Computed values

Be₂MgS₅Zn₂ (No. 160) was studied in r2SCAN+D3(BJ), where its calculated Eg equals 3.3 eV.